Calculated properties

With r²SCAN, we obtain for Hf2ZrFe3 (P4/mmm) a magnetic moment of 0.00 μB/atom.